Simulation summary

an isolated pair of neutral N and Pb atoms, lowest electronic state found, relative to the separate atoms
functional: scalar-relativistic Hartree-Fock
remark: not checked against measurements
E_int at R = 0.2 Å: 9046.7 eV
E_int at R = 0.25 Å: 5640.5 eV
E_int at R = 0.3 Å: 3674.3 eV
E_int at R = 0.35 Å: 2482.3 eV
E_int at R = 0.4 Å: 1743.0 eV
E_int at R = 0.45 Å: 1261.0 eV

isolated system of one neutral magnesium atom and one neutral technetium atom, lowest electronic state found, relative to the separate atoms
functional: scalar-relativistic CCSD(T)
remark: not checked against measurements
E_int at R = 1.4 Å: 18.38 eV
E_int at R = 1.5 Å: 12.25 eV
E_int at R = 1.6 Å: 8.222 eV
E_int at R = 1.8 Å: 3.718 eV
E_int at R = 2 Å: 1.811 eV
E_int at R = 2.2 Å: 0.887 eV

isolated system of one neutral beryllium atom and one neutral nitrogen atom, lowest electronic state found, relative to the separate atoms
functional: scalar-relativistic CCSD(T)
remark: not checked against measurements
E_int at R = 0.25 Å: 471.4 eV
E_int at R = 0.3 Å: 312.7 eV
E_int at R = 0.35 Å: 215.8 eV
E_int at R = 0.4 Å: 154.7 eV
E_int at R = 0.45 Å: 114.8 eV
E_int at R = 0.5 Å: 87.83 eV

isolated system of one neutral rhodium atom and one neutral rhenium atom, lowest electronic state found, relative to the separate atoms
functional: scalar-relativistic LDA
remark: not checked against measurements; lacks spin-orbit coupling, which matters here
E_int at R = 1.1 Å: 136.5 eV
E_int at R = 1.2 Å: 80.43 eV
E_int at R = 1.3 Å: 45.90 eV
E_int at R = 1.4 Å: 24.75 eV
E_int at R = 1.5 Å: 11.93 eV
E_int at R = 1.6 Å: 4.291 eV

isolated system of one neutral scandium atom and one neutral molybdenum atom, lowest electronic state found, relative to the separate atoms
functional: scalar-relativistic MP2
remark: not checked against measurements
E_int at R = 0.9 Å: 180.1 eV
E_int at R = 1 Å: 109.9 eV
E_int at R = 1.1 Å: 67.24 eV
E_int at R = 1.2 Å: 40.32 eV

isolated system of one neutral hafnium atom and one neutral platinum atom, lowest electronic state found, relative to the separate atoms
functional: scalar-relativistic r²SCAN
remark: not checked against measurements; lacks spin-orbit coupling, which matters here
E_int at R = 1.8 Å: -0.860 eV
E_int at R = 2 Å: -4.747 eV

isolated system of one neutral rubidium atom and one neutral iridium atom, lowest electronic state found, relative to the separate atoms
functional: scalar-relativistic Hartree-Fock
remark: not checked against measurements; lacks spin-orbit coupling, which matters here
E_int at R = 1.1 Å: 147.7 eV
E_int at R = 1.2 Å: 94.36 eV
E_int at R = 1.3 Å: 60.97 eV
E_int at R = 1.4 Å: 39.66 eV
E_int at R = 1.5 Å: 25.94 eV
E_int at R = 1.6 Å: 17.11 eV

isolated system of one neutral magnesium atom and one neutral osmium atom, lowest electronic state found, relative to the separate atoms
functional: scalar-relativistic Hartree-Fock
remark: not checked against measurements
E_int at R = 0.25 Å: 8635.8 eV
E_int at R = 0.3 Å: 5494.9 eV
E_int at R = 0.35 Å: 3678.8 eV
E_int at R = 0.4 Å: 2564.8 eV
E_int at R = 0.45 Å: 1835.5 eV
E_int at R = 0.5 Å: 1331.6 eV